Calculated properties

Calculations on the reaction O-[C3H9Si]* + Ru(EtCp)2 → O-Ru(EtCp)* + [C3H9Si]EtCp (Ru(EtCp)2 = bis(ethylcyclopentadienyl)ruthenium) at a full inhibitor layer of (diethylamino)trimethylsilane (bound by SiMe3(NEt2) + H* → SiC3H9* + C4H11N; 2.8 per nm²) on OH-terminated amorphous SiO2 (4.1 OH nm⁻²) (1.45 nm² cell, gas at 10 Pa) with transition-state theory on ωB97M-V//r2SCAN+rVV10 (remark: not checked against measurements; a structure isn't fully relaxed; from a constrained structure, not a true saddle; one patch of a glass that a learned potential made; the slab has a lower form; with estimated vibrations) yield an Arrhenius activation energy at 250 °C, relative to the adsorbed state of 2.90 eV, a log10 of the rate constant from the adsorbed state in s⁻¹ at 250 °C of -16.9 and a log10 of the reactive sticking coefficient at 250 °C of -29.0.